Calculated properties

Calculations on the reaction N-H* + N-Sn(NMe2)3* → (N)2Sn(NMe2)2* + HNMe2 (later ligand exchange; following N-H* + Sn(NMe2)4 → N-Sn(NMe2)3* + HNMe2; the grafted Sn is bonded to one NH of the surface) on (0001) face of β-Si3N4 bearing 6.0 NH2 and 6.0 NH per 100 Å² (1.50 nm² cell) with RPBE//r2SCAN+rVV10 (remark: not checked against measurements) yield a ΔE_rxn to the separated products at the best site found of 0.01 eV. With LAK on r2SCAN geometries, we obtain for a Zn atom (bonded to 4 O; 3.01 Å from the defect) at interstitial H (charge +1; as a hydroxyl; nearest metals Zn at 2.3 Å, Zn at 2.4 Å, Zn at 2.6 Å, Zn at 2.7 Å and Zn at 2.8 Å) in In-Zn-O in the amorphous phase (In:Zn at. ratio 1:5) (remark: such values missed their lab check; a learned potential made the glass; includes a lasting rearrangement of the glass) a ⁶⁷Zn quadrupolar coupling constant C_Q of 36.3 MHz. With rev-vdW-DF2//r2SCAN+rVV10, we obtain for the etch step (*F)(*P)(*PF)2InF2 → the surface without it + InF3(g) (InF3 leaving; once the site has reacted with 3 F2) on InP (110) surface, no adsorbates (1.47 nm² cell) (remark: not checked against measurements; other bonds change too) a ΔE_r for forming the separated products of 2.15 eV and a ΔE_des of the gaseous product of 1.85 eV. With PBEsol, we obtain for rutile TiO2 codoped with 2 Al_Ti and 1 Mo_Ti per 8 f.u. (lowest arrangement found, stress-free, space group C2, the ideal rutile cell's axes a ≤ b) (remark: not checked against measurements; functionals give different space groups; the cell is polar, so this may be a frozen ferroelectric's response; undoped rutile TiO2 comes out much too soft; includes local shifts around the defects) a point-charge polarization with formal ionic charges of 10.2 μC/cm². With RPBE on rescaled PBEsol geometries, we obtain for a free-standing 4 nm thick (111) film of Co (Fm-3m) (20 atomic layers) (remark: a lower magnetic state may have been missed) a largest local magnetic moment on any atom of 1.77 μ_B, a minimum atomic magnetic moment m_min (negative when opposite to the largest moment) of 1.70 μ_B and a summed site magnetic moments Σm_i per 20-atom cell of 34.18 μ_B. Calculations on the Ru_Mo–F_Mo pair (with F off-center) in Mo (Im-3m) (108-site supercell, 2.66 Å apart, on lattice sites 2.73 Å apart, sharing 1 host neighbour, F beside 4 Mo) with PBEsol on rescaled r2SCAN geometries (remark: the same calculation in r2SCAN missed its lab check on indium's pairs in Cu and Ag; may include binding to the vacancy beside F) yield a binding energy (positive for attraction) of 0.338 eV. With HSE06, we obtain for a Si atom (bonded to 3 O at 1.61 to 1.65 Å and 1 Si at 2.58 Å; 1.4 Å from the defect's centre; 3.4 Å into the amorphous SiO2 from the interface) at an O vacancy (charge 0; 3.1 Å into the amorphous SiO2 from the interface) in a stack of bilayer of a-ZrO2 on top of a-SiO2 (remark: one small model of the interface) a ground-state IAO charge of Si of 1.46 e. With PBEsol, we obtain for interstitial K in anatase TiO2 (I41/amd) (in the lowest form on its migration path) (remark: not checked against measurements) a minimum principal component of the elastic dipole tensor, charge state +1, Fermi level at the valence band maximum (positive for expansion) of 3.7 eV, an elastic dipole tensor, middle principal component, q = +1, E_F at VBM, positive if the defect expands the lattice of 20.2 eV and a largest principal elastic dipole component, q = +1, Fermi level referenced to and set at the VBM (positive sign for lattice dilation) of 28.2 eV. With LAK on r2SCAN geometries, we obtain for a Zn atom (bonded to 3 O and 1 H; to 4 O without the defect; 1.67 Å from the defect) at an O vacancy holding two H (charge +2; as one H on metal and a hydroxyl; the missing O was bonded to 1 Ga and 3 Zn; nearest metals Zn at 1.9 Å, Zn at 2.0 Å, Zn at 2.3 Å, Ga at 3.1 Å and Zn at 3.4 Å) in amorphous InGaZnO_x (In/Ga/Zn molar ratio 2/1/3) (remark: such values missed their lab check; a learned potential made the glass) a ⁶⁷Zn quadrupolar coupling constant C_Q of 11.7 MHz. With DD-PBE0 on HSE06 geometries, we obtain for Pt on Al's site in wurtzite AlN (P63mc) (charge +2, spin 1/2, about Cs symmetry, nucleus: N with 4 Al at 1.86 to 1.91 Å, 4.78 Å from the atom with the most spin, mean of 2 alike) an a_iso(¹⁴N) of 2.57 MHz, a ¹⁴N anisotropic hyperfine constant b (A∥ = a + 2b) of 1.07 MHz, a C_Q(¹⁴N) of 0.06 MHz and a Voronoi atomic spin population ρ of 0.019 electrons. Calculations on interstitial S in RuO2 (P42/mnm) (most stable site, S next to 3 O, host Ru displaced off the lattice sites, S taken from H2S with release of H2) with RPBE on rescaled r2SCAN geometries (remark: not checked against measurements; run without spin, though r2SCAN would give the crystal moments) yield a solution energy without ZPE correction of 3.95 eV and a zero-point-corrected dissolution energy (zero-point term from r²SCAN) of 3.94 eV. Calculations on Be-Zr co-doped wurtzite AlN with 12.5% Be and 12.5% Zr on the cation sites (stress-free, one quasi-random Al36Be6Zr6N48 cell, lowest unconstrained path found for polarization reversal in 48 formula units) with HSE06 on r2SCAN+rVV10 geometries yield a calculated bandgap (at the transition state) of 3.06 eV. With PBEsol, we obtain for a 4-atom Sn cluster adsorbed on H-passivated Si(100)-2×1, one H bonded to every dimer atom (lowest form found, unreacted with the surface) (remark: the same calculation in r2SCAN+rVV10 missed its lab check; the intact adatom is only metastable; rests on an intact structure that is metastable against reacting with the surface) a binding energy per atom relative to isolated adatoms (positive = bound) of 1.04 eV and an energy required to detach a single atom from the cluster onto the bare surface as an isolated adatom of 1.85 eV. With r2SCAN+rVV10, we obtain for the reaction Si-N + HBr → Si-Br + H-N of one molecule with one Si-N bond in amorphous SiBCN with 8% H (modelled as Si28B24N54C8H10) (lowest found in a search over such bonds) (remark: this method missed its lab check on reaction energies; the glass is a bond-switching model; this glass's gap and easiest reactions may be those of defects) an energy of reaction from the separated gas molecule and glass, negative when energetically favored of -1.32 eV. With rev-vdW-DF2, we obtain for HBr* → Br* + H* on D0₂₃-ZrAl3(110), Al termination (remark: not checked against measurements) a reaction energy with each species adsorbed separately of -1.91 eV. Calculations on cubic BN (F-43m) doped with Ge on 6.25% of the N sites (5.3×10²¹ cm⁻³) (periodic array of neutral dopants, at the undoped r2SCAN lattice, site symmetry -43m, no spin-orbit coupling) with LAK on r2SCAN geometries (remark: not checked against measurements; another form is close in energy, and other methods may prefer it; its carriers are neither clearly free nor bound; the valence band edge is ill-defined) yield a calculated minority-channel Ge p gap-level centroid, E − E_VBM of 1.96 eV, a calculated bottom of the Ge p in-gap level in the minority-spin channel, referenced to the valence band maximum of 1.58 eV, a calculated top of the spin-minority Ge p states within the gap relative to the valence band maximum of 2.43 eV, a filling fraction of the minority-spin Ge p state in the bandgap of 69 % and a Ge weight of the minority-spin Ge p gap level of 35 %. With r2SCAN+rVV10//rev-vdW-DF2, we obtain for Al(N(CH3)2)2Cl/Ni2Al3(10-11) (Al-terminated) (remark: the same calculation in rev-vdW-DF2 missed its lab check) an adsorbate binding energy (negative = attractive) of -3.58 eV and a reaction energy of formation from solid aluminum and the gases CH4, NH3, HCl and H2 of -0.94 eV. Calculations on an O atom (bonded to 3 Ga; 2.83 Å from the defect) at an O vacancy holding one H (charge +1; as H on metal; the missing O was bonded to 3 Ga; nearest metals Ga at 1.8 Å, Ga at 2.2 Å, Ga at 2.3 Å, Ga at 3.1 Å and Ga at 3.6 Å) in non-crystalline Ga2O3 with HSE06 on r2SCAN geometries (remark: such values missed their lab check; a learned potential made the glass) yield a ¹⁷O NMR quadrupolar coupling parameter C_Q of 5.41 MHz. Calculations on the reaction O-Ta(NtBu)(NMe2)2* + NH3 → O-Ta(NtBu)(NH2)(NMe2)* + HNMe2 (co-reactant's ligand exchange; following O-H* + Ta(NtBu)(NMe2)3 → O-Ta(NtBu)(NMe2)2* + HNMe2; the grafted Ta is bonded to one O of the surface) on α-cristobalite SiO2(101) with 4.9 single silanols per nm² (1.63 nm² cell) with transition-state theory on rev-vdW-DF2//r2SCAN+rVV10 (remark: r2SCAN+rVV10 missed its lab check on barriers; a lower path may exist) yield a decadic logarithm of the unimolecular rate constant (s⁻¹) for reaction of the adsorbed complex at 300 °C of 6.3 and a decadic logarithm of the unimolecular rate constant (s⁻¹) for reaction of the adsorbed complex at 400 °C of 7.3. Calculations on gaseous As(iPr)Cl2 (name: dichloro(isopropyl)arsine) with binary-encounter-Bethe (BEB) theory on G0W0 levels//ωB97X-D3(BJ) (remark: this method missed its lab check) yield a maximum of the total ionization cross section σ_ion(E) for electron collisions of 19.6 Å². With r2SCAN-D4/SMD//B3LYP-D4, we obtain for Al–N bond cleavage in Al(NH2)2(NH3)-NHAl(NH2)2(NH3) (a cluster model of AlN) by OH⁻ in aqueous solution (3 further explicit waters, etchant at 1 mol/L, hydrolysis) (remark: this method missed its lab check; a structure keeps a stray imaginary mode; the metal has fewer neighbors than in many solids, so may react far more easily than its film; the metal may hold too few waters; ωB97M-V's barriers on metals are below measured ones; forms with a further bridge, which can be much lower, were left out) an overall free-energy barrier ΔG‡ (25 °C, largest climb from the reactants or any earlier minimum) of 33.3 kJ/mol and a decadic logarithm of the Eyring–Polanyi rate per bond in s⁻¹ at 25 °C with etchant at 1 mol dm⁻³ of 7.0. With RPBE, we obtain for an Si-site As substitution at the coincidence interface joining tetragonal MoSi2(110) to N-terminated wurtzite AlN(000-1) (one solute atom per 0.71 nm², matched at 4:9 surface cells, rotated by 0.1°, AlN strained by -2.8% and -3.1%) (remark: the same calculation in r2SCAN missed its lab check; an idealized interface, with no sites tried inside the AlN; the conductor would break within itself first; the fracture surfaces are metastable) a Rice-Wang change in cleavage work per impurity atom (negative when embrittling), impurity left on the MoSi2 side of the cleaved interface of -1.22 eV. Calculations on a H–Si defect pair (H_i–Si_Ge) in Ge-I (at the measured lattice, charge 0, spin 1/2, about C3v symmetry, nucleus: Ge with 4 Ge at 2.44 to 2.45 Å, 7.66 Å from the atom with the most spin, mean of 3 alike) with DD-PBE0 on HSE06 geometries (remark: this charge is never the stable one; probably depends on the cell's size; the isotropic part lacks core polarization) yield an isotropic hyperfine coupling A_iso of the ⁷³Ge nucleus of -9.72 MHz and an anisotropic ⁷³Ge hyperfine coupling constant b (A∥ = a + 2b) of -0.08 MHz. Calculations on a C atom (bonded to 3 Si at 1.79 to 1.80 Å; 2.3 Å from the defect's centre; 1.0 Å into the 4H-SiC from the interface at the Si face (0001) of 4H-SiC) at a Si vacancy with added 3 H (charge -1; 3.4 Å into the 4H-SiC from the interface at the Si face (0001) of 4H-SiC) in a stack of SiO2 on polar 4H-SiC surfaces with HSE06 (remark: one small model of the interface) yield a ground-state IAO charge of C of -1.24 e. With ωB97M-V/SMD//B3LYP-D4, we obtain for the aqueous oxidation of the Si-Ge bond of SiF3-Ge(SiH3)3 (a cluster model of SiGe) by H2O2 (3 further explicit waters, etchant at 1 mol/L, multistep oxidation) (remark: this method missed its lab check) a Gibbs free energy of the reactant complex relative to the separated reactants at 25 °C of 28.3 kJ/mol, a free energy of TS1 (Si–O formation with H transfer) relative to the isolated reactants at 25 °C of 30.4 kJ/mol, a Gibbs free energy of the intermediate (adduct) relative to the separated reactants at 25 °C of 26.5 kJ/mol, a G(TS2) − G(separated reactants) at 25 °C (TS2: Ge–O formation, Si–Ge and O–O cleavage, H transfer) of 56.6 kJ/mol and a ΔG_PC relative to isolated reactants (T = 25 °C) of -425.7 kJ/mol. Calculations on B on Ga's site next to Mg on Ga's site in zinc-blende GaAs (F-43m) (charge -1, Cs symmetry, local vibrational mode: the 3rd highest of 6) with HSE06 at r2SCAN's lattice yield an ω_harm (64-site cell, 1 k-point) of 483 cm⁻¹. With RPBE ΔSCF on r2SCAN+rVV10 geometries, we obtain for a C atom (in C12H9Co2O6; bonded to O and Co, and to O and Ru of the surface) of reacted dicobalt hexacarbonyl tert-butylacetylene (split into C12H9Co2O6 (on O and Ru) and H (on Ru)) on (2×2)-O_hcp/Ru(0001) at θ_O = 0.25 (coverage 0.57 per nm²) (remark: not checked against measurements; other products may be lower) a core-level C 1s binding-energy shift (relative to C bonded to O and Co in gaseous CCTBA, a mean over 6 such atoms, after adding the adsorbate-free surface's work function) of -1.53 eV. Calculations on a W–Mg defect pair (W_In–Mg_Zn) in InGaZnO4 (P2/m) (Ga and Zn ordered in rows, charge +1, spin 1, on the In site with 6 O at a mean 2.19 Å, about C1 symmetry, nucleus: O with 1 W at 2.02 Å, 1 Mg at 2.05 Å and 2 In at 2.20 to 2.26 Å, 2.02 Å from the atom with the most spin) with DD-PBE0 on HSE06 geometries (remark: sensitive to the k-mesh) yield an isotropic ¹⁷O hyperfine constant A_iso of -1.41 MHz, an electron–nuclear dipolar coupling constant T for ¹⁷O (A∥ = A_iso + 2T) of -2.92 MHz, a nuclear quadrupole coupling constant of ¹⁷O of 1.77 MHz and a Voronoi atomic spin population ρ of 0.050 electrons. Calculations on Os replacing Al in α-Al2O3 (charge +2, spin 3/2, about C3 symmetry, nucleus: O with 3 Al at 1.92 to 2.11 Å and 1 Os at 1.96 Å, 1.96 Å from the atom with the most spin, mean of 3 alike) with r2SCAN on HSE06 geometries (remark: in a test radical the isotropic part was over 25% off the all-electron value) yield an isotropic ¹⁷O hyperfine constant A_iso of -4.59 MHz and an electron–nuclear dipolar coupling constant T for ¹⁷O (A∥ = A_iso + 2T) of 2.60 MHz. With optB88-vdW//rev-vdW-DF2, we obtain for bond scission in Al(CH3)2Cl* to give Al(CH3)Cl* and CH3* on Al-terminated Al3Ti(110) with a pre-existing F adlayer of 15.0 atoms per nm² (1.4 nm² cell) (remark: the same calculation in rev-vdW-DF2 missed its lab check on clean surfaces' barriers; the layer has a lower arrangement that the search missed; the barrier may be too high, as the path starts above the reactants' lowest state; the surface itself rearranges; the layer rearranges into a higher form than its reference, and a lower one may exist; may include a further rebuilding of the surface) a transition-state level on the energy profile, with the gas-phase reactant as zero of 0.13 eV. Calculations on the reaction of Si(OH)2F-OH with water, assisted by H3PO4, that cleaves its Si-O bond in aqueous solution (3 further explicit waters, etchant at 1 mol/L, associative path) with B3LYP-D4/C-PCM (remark: this method missed its lab check) yield a free energy difference at 25 °C between the two points that fix the ωB97M-V barrier (upper minus lower) of 48.8 kJ/mol. Calculations on gaseous SiCl2(NEt2) (name: dichloro(diethylamido)silicon) with G0W0@ωB97X-D3(BJ)//ωB97X-D3(BJ) (remark: not checked against measurements) yield a vertical ionization energy from occupied level 25 (counted from the HOMO, degenerate levels as one) of 24.9 eV, a vertical ionization energy from occupied level 26 (counted from the HOMO, degenerate levels as one) of 25.5 eV and a vertical ionization energy from occupied level 27 (counted from the HOMO, degenerate levels as one) of 28.3 eV.